First-principles data

NiSi2P3 in Imm2, No. 44, (100) surface plane, film thickness 3.5 Å
functional: DFT (PBEsol)
work function Φ: 5.2 eV

SnHfSe2Te2 in P3m1, No. 156, I atom occupying a Te lattice site (next to 3 Sn), 1 of 8 replaced
functional: r2SCAN+D3(BJ)
ΔE_sub: -0.8 eV

Al2Ga3NP4, thin (010)-oriented layer, ca. 8 Å thick, in the ordered crystal's own setting
functional: HSE06 hybrid DFT
IP: 6.1 eV

BiInMg in F-43m, No. 216, (110) surface plane, film thickness 5.0 Å
functional: HSE06 hybrid DFT
remark: doubtful: it includes the strain energy of another functional's geometry
surface energy per unit area: 0.5 J/m^2

GaAlHgSe2 in C2/m, No. 12
functional: DFT (PBEsol)
isotropic aggregate VP: 2.429 km s⁻¹
transverse sound velocity vt of the polycrystalline aggregate: 1.331 km s⁻¹
Debye temperature from elastic wave velocities: 148.2 K

BiSc2SbTe6 in Pm, No. 6
functional: SevenNet-0+D3(BJ) (machine-learned potential)
compression modulus: 42 GPa

VMo3S3Se5 in P3m1, No. 156, Ti atom occupying a Mo lattice site (site 1 of 3), 1 of 9 replaced
functional: r2SCAN+rVV10
density of electronic states g(E) within roughly 0.4 eV on either side of the Fermi level: 0.310 states/eV per atom
near-EF spin polarization: -6.04 %
maximum spin magnetic moment on a single atom: 1.056 Bohr magnetons

pyrite-type PdN2, Ag atom occupying a Pd lattice site, 1 of 8 replaced
functional: r2SCAN meta-GGA
lattice parameter a: 5.077 angstrom
⟨d⟩ from the doped site to its 6 NNs: 2.325 angstrom
change in average atomic volume: 1.603 %

TlYGeBr6 in P312, No. 149, (11-20) surface plane, film thickness 3.6 Å
functional: mBEEF
remark: doubtful: the cell's symmetry or starting geometry may have kept it from a lower structure
calculated smallest valence-to-conduction band gap at the same k-point: 3.046 eV

Nb2Zr2C3 in R-3m, No. 166, neutral Nb on the Zr site, calculated in a cell of 28 atoms
functional: HSE06 hybrid DFT
density of electronic states g(E) within roughly 0.4 eV on either side of the Fermi level: 0.396 states/eV per atom

layered perovskite Sr2RuO4 in I4/mmm, (001) surface, 12.7 Å film
functional: DFT (PBEsol)
surface energy per unit area: 0.7 J/m^2

KNO2 in P21/c, No. 14, (001) surface plane, film thickness 13.4 Å
functional: HSE12s
calculated smallest valence-to-conduction band gap at the same k-point: 5.002 eV

Sn2Ag4Au3 in C2/m, No. 12
functional: DFT-LDA
calculated band gap: 0.0 eV

ScCoGa3 in Pm-3m
functional: r2SCAN+SOC
density of electronic states g(E) within roughly 0.4 eV on either side of the Fermi level: 0.440 states/eV per atom

ordered Cd0.25Zn0.75O in Pm, No. 6, neutral vacancy on the Zn sublattice (site 2 of 6), vs. pure elements, 32 atoms/cell
functional: SOGGA
remark: doubtful: it includes the strain energy of another functional's geometry
E_f: 5.3 eV

FeCaB in P4/nmm, No. 129, neutral interstitial B, vs. pure elements, 24 atoms/cell
functional: DFT (PBEsol)
E_f: 1.3 eV